SevenNet-0+D3(BJ) (machine-learned potential) predicts that cinnabar-type HgO (+4.5% equibiaxial strain in (11$\bar{2}$0)) has a strain energy of 11.68 meV per atom and a mean in-plane stress (negative in compression) of 2.294 GPa.
MACE-MPA-0 (machine-learned potential) predicts that cubic YK$_{2}$O$_{6}$I (Fm$\bar{3}$m) (+2% equibiaxial strain in (001)) has a strain energy of 8.632 meV per atom and a mean in-plane stress (negative in compression) of 4.499 GPa.
PBEsol predicts that monoclinic ordered Rb$_{0.5}$K$_{0.5}$O (C2/c) (under uniaxial strain of +2.25% in the [001] direction) has a strain energy of 1.016 meV per atom and a uniaxial stress (tension positive) of 0.748 GPa.
PET-OMat-S (machine-learned potential) gives monoclinic SrH$_{2}$PbO$_{2}$BrCl (Cm) (+3% [100] uniaxial strain, lateral dimensions fixed) a strain energy of 1.761 meV per atom and a uniaxial stress (tension positive) of 0.864 GPa.
PET-OMAD-S (machine-learned potential) gives famatinite-type Cu$_{3}$AsSe$_{4}$ (under uniaxial strain of +0.8% in the [001] direction) a strain energy of 0.154 meV per atom and a uniaxial stress (tension positive) of 0.298 GPa.
PET-OMat-S+D3(BJ) (machine-learned potential) predicts that tetragonal ZnMg$_{2}$O$_{3}$ (I4/mmm) (under uniaxial strain of -1.6% in the [001] direction) has a strain energy of 1.795 meV per atom and a uniaxial stress (tension positive) of -3.877 GPa.
EAM (force field) predicts that monoclinic NiCoZr$_{2}$ (P2$_{1}$/m) (+0.5% equibiaxial strain in (001)) (remark: doubtful: it relaxed to a cell whose proportions differ from the given one's by over 8%) has a strain energy of 0.270 meV per atom and a mean in-plane stress (negative in compression) of 0.572 GPa.
r2SCAN predicts that Sr2GeO4 (Ama2) (-3% biaxial strain in the (010) plane, other dimensions held) has a strain energy of 18.58 meV per atom and a mean in-plane stress (negative in compression) of -6.923 GPa.
PBEsol gives monoclinic ordered PbS$_{0.25}$Se$_{0.5}$Te$_{0.25}$ (P2/m) ((001) biaxial strain, ε$_{∥}$ = +1.6%, ε$_{⊥}$ = 0) a strain energy of 4.957 meV per atom and a mean in-plane stress (negative in compression) of 1.690 GPa.
r²SCAN+D3(BJ)-ATM predicts that monoclinic ZrSe$_{2}$I$_{2}$ (C2/m) ((001) biaxial strain, ε$_{∥}$ = +2%, ε$_{⊥}$ = 0) has a strain energy of 5.651 meV per atom and a mean in-plane stress (negative in compression) of 1.315 GPa.
rVV10 predicts that orthorhombic HRhS$_{2}$ (Pmn2$_{1}$) (-2% equibiaxial strain in (010)) has a strain energy of 6.817 meV per atom and a mean in-plane stress (negative in compression) of -3.411 GPa.
PBEsol gives rhombohedral Au$_{3}$RbSi (R3m) (+0.5% equibiaxial strain in (11$\bar{2}$0)) a strain energy of 0.309 meV per atom and a mean in-plane stress (negative in compression) of 0.435 GPa.
N12 gives gamma-TeO$_{2}$ (+1.5% shear, axes [010] and [001]) a strain energy of 0.460 meV per atom and a stress in shear of 0.634 GPa.
PBEsol+D3(BJ) predicts that PbCd4Se5 (Imm2) (+1.8% shear strain between [100] and [010]) has a strain energy of 0.150 meV per atom and a stress in shear of 0.096 GPa.
r2SCAN gives ZnAl2Se4 (I-42m) (-2% biaxial strain in the (110) plane) a strain energy of 6.829 meV per atom and a mean in-plane stress (negative in compression) of -2.348 GPa.
AM05 predicts that hexagonal Zr$_{2}$N$_{2}$Se (P6$_{3}$/mmc) (-0.5% equibiaxial strain in (0001)) has a strain energy of 0.861 meV per atom and a mean in-plane stress (negative in compression) of -1.702 GPa.
PBEsol predicts that orthorhombic ZnBeSeTe (Pmm2) (under uniaxial strain of +2.4% in the [001] direction) has a strain energy of 2.489 meV per atom and a uniaxial stress (tension positive) of 1.568 GPa.
r2SCAN gives Sn4SSe3 (R-3m) (-1.2% uniaxial strain along [1-100]) a strain energy of 0.743 meV per atom and a uniaxial stress (tension positive) of -0.742 GPa.
EAM (force field) gives PdAl2 (Fm-3m) (+2.25% shear strain between [110] and [001]) a strain energy of -1.265 meV per atom and a stress in shear of -0.961 GPa.
r2SCAN gives orthorhombic ordered InTe$_{0.5}$S$_{0.5}$ (Pmn2$_{1}$) (+2% [001] uniaxial strain, lateral dimensions fixed) a strain energy of 3.480 meV per atom and a uniaxial stress (tension positive) of 1.793 GPa.
PBEsol predicts that hexagonal MoN$_{2}$ (P6$_{3}$/mmc) (+2.4% [11$\bar{2}$0] uniaxial strain, lateral dimensions fixed) has a strain energy of 8.381 meV per atom and a uniaxial stress (tension positive) of 12.08 GPa.
PET-OMAD-S (machine-learned potential) predicts that m-NbLaO$_{4}$ (-1.2% equibiaxial strain in (001)) has a strain energy of 1.740 meV per atom and a mean in-plane stress (negative in compression) of -1.570 GPa.
LDA gives TiSnO4 (I-4m2) (+1.5% biaxial strain in the (001) plane) a strain energy of 4.231 meV per atom and a mean in-plane stress (negative in compression) of 3.806 GPa.
r2SCAN predicts that rutile GeO$_{2}$ (P4$_{2}$/mnm) (+2.25% shear, axes [001] and [110]) has a strain energy of 2.324 meV per atom and a stress in shear of 3.564 GPa.